First-principles data

A Ru atom (in a molecule with no bond to the surface; bonded to 10 C) of intact adsorbed Ru(EtCp)2 on (0001)-oriented β-Si3N4 with surface concentrations of 6.0 × 10¹⁴ NH2/cm² and 6.0 × 10¹⁴ NH/cm² (surface coverage 0.67 nm⁻²) was studied in r²SCAN ΔSCF on r²SCAN+rVV10 geometries (remark: not checked against measurements; less sure for a transition metal in a compound), where its core-level Ru 3d5/2 binding-energy shift (relative to Ru bonded to 10 C in gaseous Ru(EtCp)2) equals -0.77 eV, its initial-state part of the Ru 3d5/2 shift (relative to Ru bonded to 10 C in gaseous Ru(EtCp)2) equals -0.05 eV and its final-state (screening) part of the Ru 3d5/2 shift (relative to Ru bonded to 10 C in gaseous Ru(EtCp)2) equals -0.72 eV.